Crystal  Space group  Functional  Incompressibility [GPa]
LuPt  Pm-3m  r2SCAN  137